crystal  space group  system  theory  remark  surface energy per unit area [J/m²]  expt.
ZnNb$_{8}$ (110)  I4/mmm  -  r2SCAN  -  2.1  -
SrMgAs2O7  P21/c  (100) surface  r2SCAN  -  0.8  -
BiGeTe3  R-3  (0001) surface  r2SCAN+D4  -  0.1  -
keithconnite (Pd$_{20}$Te$_{7}$)  -  (2$\bar{1}$$\bar{1}$3) slab  r2SCAN  -  0.9  -
Zn$_{2}$CdMg$_{2}$S$_{5}$ (010)  Cm  -  r2SCAN  -  0.5  -
VTi$_{3}$ (011)  Immm  -  r2SCAN  -  1.9  -
GaInMgO$_{4}$ (111)  P4$_{1}$22  -  r2SCAN  may be polar  1.6  -
PaSbO$_{5}$ (021)  Cmce  -  r2SCAN  may be polar  1.3  -
spinel Fe$_{2}$MnO$_{4}$ (311)  -  -  r2SCAN+U  -  1.4  -
AgZnInTe3  I-42d  (110) surface  r2SCAN+rVV10  -  0.4  -
In$_{8}$Ra$_{8}$O$_{19}$ (010)  Cm  -  r2SCAN  -  1.8  -
AlMg$_{11}$Ba (110)  C2/m  -  r2SCAN  -  0.7  -
CrMo17N36  R3m  (0001) surface, no spin  r2SCAN  may be polar  2.1  -
In$_{4}$Pt$_{4}$K$_{3}$ (411)  I$\bar{4}$3m  -  r2SCAN  -  0.6  -
Bi15GaO24  P1  (10-1) surface  r2SCAN  -  0.2  -
MnP-type IrSi (111)  -  -  r2SCAN  -  2.1  -
Ge2SiSe6  I-42d  (110) surface  r2SCAN+rVV10  -  0.6  -
Co$_{3}$Mn$_{5}$ (001)  Cmmm  -  r2SCAN  -  2.3  -
AlFe$_{4}$Ge (01$\bar{1}$2)  P3m1  -  r2SCAN  -  1.6  -
K4TeO5  I4  (112) surface  r2SCAN  may be polar  0.5  -
MoNb$_{2}$Ti$_{3}$ (10$\bar{1}$)  P2$_{1}$/m  -  r2SCAN  -  2.2  -
Nd$_{3}$SbSe$_{2}$ (103)  Immm  -  r2SCAN  -  0.5  -
MgZn4Te5  I-4  (130) surface  r2SCAN  -  0.4  -
RhFe$_{9}$Mn$_{3}$ (1$\bar{1}$2)  P1  -  r2SCAN  -  2.1  -
MgAl2O4 spinel  Fd-3m  (100) surface  r2SCAN+U+rVV10  may be polar  2.6  MgAl2O4 (spinel, Fd-3m): mean surface energy = 1.8 J/m² (surface enthalpy, average over faces, derived indirectly, oxide melt solution calorimetry)
WHfSi (101)  Pnma  -  r2SCAN  -  2.6  -
In$_{4}$CdCu (100)  P4/mcc  -  r2SCAN  -  0.5  -
Ni$_{3}$Ca$_{2}$Si$_{5}$ (321)  Ibam  no spin  r2SCAN  -  1.3  -
Pd$_{9}$Ba$_{2}$Sb$_{3}$ (110)  C2/c  -  PBEsol  -  1.0  -
Sn$_{5}$Ba$_{3}$ (100)  Cmcm  -  r2SCAN  -  0.6  -
shandite Sn$_{2}$Rh$_{3}$S$_{2}$ (0001)  -  -  r2SCAN+rVV10  -  0.8  -
eta6-Cu5Sn4  C2  (101) surface  r2SCAN  -  0.9  -